Calculated properties

When Ti9Sc2Al25 (space group No. 8) (close pair) is calculated with hybrid DFT (HSE06), the density of states within about 0.4 eV of the Fermi level is 0.409 states/eV per atom.

When Re_Cr in Cr2GaC MAX phase (space group No. 194) (1 in 16) is calculated with TM (remark: doubtful), the density of states within about 0.4 eV of the Fermi level is 0.806 states/eV per atom, the spin polarisation near the Fermi level is 0.39 %, the net spin moment of the cell is 0.237 μB and the largest spin moment on one atom is 1.314 μB.